First-principles data

| Compound | Space group | Functional | Calculated band-gap energy [eV] |
|---|---|---|---|
| RhGe2 | I4/mcm | DFT-LDA | 0.00 |